Mn substituting for Ti at the (131) twin boundary in C54 TiSi2 (1.37 solute atoms per nm², with a the shortest axis and c the longest) was studied in RPBE (remark: not checked against measurements), where its E_seg (best site, relative to the matching site in bulk TiSi₂, negative if bound) equals -0.33 eV.